First-principles data

## cubic ordered In₀.₇₅Al₀.₂₅As (P4̄3m, No. 215), Rh_Al center, an ordered alloy
DD-RSH-CAM results
remark: a charge may not be stable
highest stable charge: 2 e

## initially bare C-type (bixbyite) Y₂O₃(111) after HBr adsorption to a surface coverage of 0.5 per square nanometer, 1.94 nm² cell
RPBE//r2SCAN+rVV10 results
shift of the vacuum level from the unmodified surface (against the potential deep in the slab): 0.11 eV

## 2H-MoTe2 (P63/mmc) with V on 12.5% of the Mo sites (1.6×10²¹ cm⁻³), bulk layered crystal, periodic array of neutral dopants, at the undoped r2SCAN+rVV10 lattice, no spin-orbit coupling
LAK on r2SCAN+rVV10 geometries results
remark: not checked against measurements; its carriers are neither clearly free nor bound
magnetic moment per dopant: 0.93 μB
magnetic moment on V: 0.78 μB
magnetic moment on V's neighbors: -0.23 μB

## amorphous In2O3, O atom (bonded to 3 In; 3.79 Å from the defect) at interstitial H (charge -1; as a hydroxyl; nearest metals In at 2.5 Å, In at 2.6 Å, In at 2.8 Å, In at 2.8 Å and In at 3.0 Å)
r2SCAN results
remark: such values missed their lab check; a learned potential made the glass; it may ionize in a larger cell; metals trap two of the electrons, and in HSE06 such forms are almost never as stable as charge +1; includes a lasting rearrangement of the glass
quadrupole coupling C_Q of ¹⁷O: 3.25 MHz
field-gradient asymmetry η: 0.73

## fluorinated (1̄11) facet of m-HfO₂ (θ_F = 18.3 nm⁻²), F atom (in F3S, which has no bond to the surface; bonded to S; one of 3 alike) of reacted SF4 (split into F3S (with no bond to the surface) and F (on Hf)), coverage 0.76 per nm²
r2SCAN+rVV10 results
remark: the surface is metastable, as it has a lower form; other products may be lower
bond length F-S: 1.53 Å
height above the adsorbate-free surface's top heavy atom: 1.9 Å

## clean (111)-oriented Cu₂O surface, surface O atom (bonded to H and 3 Cu; donating an H bond to O; 0.2 Å below the adsorbate-free surface's top heavy atom) beside reacted CF3COOH (split into C2F3O2 (on Cu) and H (on O)), coverage 0.81 per nm²
r2SCAN ΔSCF on r2SCAN+rVV10 geometries results
remark: its lab check passed, but had no case like this; another termination may be more stable; the surface is metastable, as it has a lower form; includes a rearrangement of the slab; other products may be lower
core-level O 1s binding energy (from the vacuum level of the adsorbate-free surface, calibrated to one measured line): 537.05 eV
core-level O 1s binding-energy shift (relative to the substrate's own line): 1.32 eV
initial-state part of the O 1s shift (relative to the substrate's own line): 0.49 eV
final-state (screening) part of the O 1s shift (relative to the substrate's own line): 0.83 eV

## amorphous Ga-Zn oxide (Ga:Zn = 2:1), O atom (bonded to 2 Ga and 1 Zn at 1.84 to 1.94 Å) (the highest in coupling of 3 such), defect-free, quenched sample 5
LAK on r2SCAN geometries results
remark: such values missed their lab check; a learned potential made the glass
quadrupole coupling C_Q of ¹⁷O: 5.39 MHz

## ordered Hf₀.₅Zr₀.₅O₂ (Pc, No. 7), Al_Zr–W_Hf, polar orthorhombic phase, Hf and Zr in alternate (001) planes, charge -1, spin 1, about C1 symmetry, nucleus: Hf with 7 O at 2.05 to 2.25 Å, 3.53 Å from the atom with the most spin
HSE06 results
net spin on the atom (in its Voronoi cell): 0.003 electrons
net d spin on the atom (in its PAW sphere): 0.002 electrons

## the aqueous cleavage of the Si-N bond of Si(NHSiH3)F2-NHSiH3 (a cluster model of silicon nitride) by H3PO4 with H3O⁺, 3 further explicit waters, etchant at 1 mol/L, its parts already together, an alternative to the lowest path found, associative path
ωB97M-V/C-PCM//B3LYP-D4 results
remark: this method missed its lab check; ωB97M-V's Si-N barriers are far below those from measured etch rates
Gibbs energy barrier at 25 °C (largest rise from the reactants or any minimum reached first): 52.4 kJ/mol

## unpassivated germanium (100) in the p(2×2) tilted-dimer structure, surface Ge atom (bonded to 3 Ge, and to N of the adsorbate; 0.5 Å below the adsorbate-free surface's top heavy atom) beside the adsorbed product of the step NH3 → NH2* + H* (NH3 dissociates at a bond to H), coverage 0.78 per nm²
HSE06 ΔSCF on r2SCAN+rVV10 geometries results
remark: a 3p hole stands in for the 3d one; the product may have lower forms
core-level Ge 3d5/2 binding energy (from the vacuum level of the adsorbate-free surface, calibrated to one measured line): 34.07 eV
core-level Ge 3d5/2 binding-energy shift (relative to the substrate's own line): 0.25 eV

## orthorhombic ZrO₂ (zirconia) (Pca2₁, No. 29), polar orthorhombic structure, axes b < c < a, in tension along [100], other stresses relaxed
HSE06 on r2SCAN geometries results
remark: on a coarse k-mesh that may miss the band edges
band gap (at r2SCAN's highest stress): 5.72 eV

## amorphous In-Ga oxide (In:Ga = 1:5), Ga atom (bonded to 4 O; 3.48 Å from the defect) at interstitial H (charge -1; as H on metal; nearest metals Ga at 1.5 Å, Ga at 2.7 Å, Ga at 2.9 Å, In at 3.2 Å and Ga at 3.3 Å)
LAK on r2SCAN geometries results
remark: such values missed their lab check; a learned potential made the glass; usually not the lowest form at this charge; includes a lasting rearrangement of the glass
quadrupole coupling C_Q of ⁷¹Ga: -11.3 MHz